Calculated properties

Q: What does PET-OMAD-S (machine-learned potential) give for BeCu₂SiTe₄ (space group I-42m)?
A: The polycrystalline shear modulus in the Voigt-Reuss-Hill approximation is 29.14 GPa, the Hill-averaged Young's modulus is 75.12 GPa, the elastic stiffness c11 is 84.45 GPa, the elastic stiffness c12 is 45.92 GPa, the elastic stiffness c13 is 46.43 GPa and the elastic stiffness c33 is 88.09 GPa.

Task: estimate the SevenNet-0+D3(BJ) (machine-learned potential) result for LuScGe₂O₇ (space group C2).
Answer: polycrystalline shear modulus in the Voigt-Reuss-Hill approximation 48.69 GPa, Hill-averaged Young's modulus 130.2 GPa, Hill-averaged Poisson ratio 0.337, polycrystalline longitudinal sound velocity 5.979 km/s, speed of sound (shear waves, polycrystal) 2.964 km/s and elastic Debye temperature θ_D 421.3 K